First-principles data

We ran r²SCAN on Ba2Nb3O9 (space group P4/mmm) and found that its calculated band gap is 0.00 eV.
When Ra2TeF2 (space group I4/mmm) is calculated with an optimally tuned hybrid with spin-orbit coupling, the calculated band gap is 3.93 eV.
When anti-rutile dititanium nitride is calculated with r²SCAN, the calculated band gap is 0.00 eV.
We ran r²SCAN on Zr2Fe3Co (space group R-3m) and found that its calculated band gap is 0.00 eV.